r2SCAN+rVV10 predicts that K2AuH (Cmcm) has a conduction-band effective mass of 0.51 mₑ.